Computed values

Al3InAs2Sb2 [R3m] / LDA / mean atomic volume: 26.6 Å³/atom
Na2MgHgF6 [R3], +1% uniaxial strain along [1-100] / G0W0+BSE / binding energy of the first direct exciton: 1.794 eV / lowest bright exciton energy: 4.959 eV / n(589 nm) with excitonic effects: 1.524
SiN2 [Pa-3], (001) biaxial strain, ε = -1.2% / r2SCAN (remark: without LO-TO splitting) / highest phonon wavenumber at q = 0 (without LO–TO splitting): 1044 cm⁻¹
SnBi2PbO6 [R3] / PET-OMat-S (machine-learned potential) / mean atomic volume: 16.3 Å³/atom
Pt2LaMgP2 [P-3m1], at the lattice parameters of MgLaNi2P2 / r2SCAN (remark: without LO-TO splitting) / highest phonon wavenumber at q = 0 (without LO–TO splitting): 385 cm⁻¹
oxygen [P42/mnm], under 3 GPa pressure / rVV10 / total magnetic moment per atom: 1.00 μB/atom
Hf3S2Se2Te2 [C2/m] / r2SCAN+D3(BJ) / mean atomic volume: 26.8 Å³/atom
YSbOS2 [P4/nmm], at the lattice parameters of BiSbOS2 / HSE06+D3(BJ) / frequency of the lowest Γ-point optical mode (negative values denote imaginary frequencies): -187.6 cm⁻¹
GaIn2P2Sb [P3m1] / PET-OMat-S (machine-learned potential) / mean atomic volume: 27.7 Å³/atom
Sn2CaSrTe3S [Pm] / PBEsol / mean atomic volume: 31.1 Å³/atom
MgHg2SeTe2 [Cm] / PBEsol / frequency of the lowest Γ-point optical mode (negative values denote imaginary frequencies): 22.79 cm⁻¹ / average κL at 300 K: 0.961 W m⁻¹ K⁻¹ / isotopically pure lattice thermal conductivity κ_pure at 300 K, averaged over x, y and z: 0.962 W m⁻¹ K⁻¹
Ag2Y2Ba2S2Te3Se [Cm] / r2SCAN / direction-averaged hole mass mh (harmonic mean): 0.383 mₑ / VRH shear modulus G: 26.80 GPa / modulus of elasticity (Hill average): 67.26 GPa / ω_max(Γ) of the simulation cell: 236.4 cm⁻¹ / mixing enthalpy with respect to Cmcm BaYAgSSe2 and Cmcm BaYAgSTe2: 4.294 meV per atom / Poisson's ratio (Voigt–Reuss–Hill average): 0.255
NiPdCaP2 [I-4m2], +3.6% strain along [001], no Poisson relaxation / r2SCAN / N(E) within ~0.2 eV of EF: 0.464 states/eV per atom / total energy per atom referenced to zero strain: 13.33 meV per atom / applied uniaxial stress (σ > 0 for tension): 7.200 GPa
Mo8W [I4/mmm], (100) biaxial strain, ε = +1.2% / PET-MAD-S 1.6 (machine-learned potential) / total energy per atom referenced to zero strain: 4.844 meV per atom / mean in-plane stress (negative in compression): 4.126 GPa
Zr3Mo2Ti3C8 [P3m1] / HSE06 / N(E) within ~0.4 eV of EF: 0.400 states/eV per atom
RhBa4AsBrCl [P2/m], -1% uniaxial deformation along [010] / HSE06 / calculated direct band gap: 1.447 eV
Al5P4Sb [R3m], at the lattice parameters of Al5As4Sb / HSE06 / calculated E_gap: 0.98 eV
Ca2IrCuN2 [Pmmm] / MACE-MPA-0 (machine-learned potential) / frequency of the lowest Γ-point optical mode (negative values denote imaginary frequencies): 65.56 cm⁻¹
hexagonal diamond elemental silicon / B3LYP / calculated direct band gap: 2.322 eV; vs experiment: Si (phase not stated): smallest direct gap = 3.4 eV (4.2 K, at Γ point)
In3GaP2Sb2 [R3m], +2.4% biaxial strain in the (0001) plane / SevenNet-0 (machine-learned potential) / mean atomic volume: 30.5 Å³/atom
CoMo [P4/mmm] / PET-OMat-S (machine-learned potential) / frequency of the lowest Γ-point optical mode (negative values denote imaginary frequencies): 177.6 cm⁻¹
Zr2PbGeS6Se2 [Cm] / HSE06+D3(BJ) / conduction-band effective mass: 0.56 mₑ
Cu2Sn2As3Sb [C2] / HSE06 (remark: doubtful: it includes the strain energy of another functional's geometry) / enthalpy of formation: 0.01 eV atom⁻¹
Sc2AlF9 [P-3m1] / r2SCAN+D3(BJ)-ATM / calculated direct band gap: 7.212 eV